- non-crystalline SiO2 with 4.1 surface OH groups per square nanometer, reaction [C3H8Si]H* + RuO4 → [C3H8Si]ORuO2(OH)* at a full inhibitor layer of (dimethylamino)trimethylsilane (bound by SiMe3(NMe2) + H* → SiC3H9* + C2H7N; 2.8 per nm²), less one molecule per cell,, 1.45 nm² of surface per supercell: HSE06-D3(BJ)//r²SCAN+rVV10 (remark: not checked against measurements; one patch of a glass that a learned potential made; the slab has a lower form) energy of the transition state with respect to the separated reactants 0.83 eV, surface reaction barrier starting from the adsorbed state 1.35 eV, reaction energy from the separated reactants to the adsorbed products -1.46 eV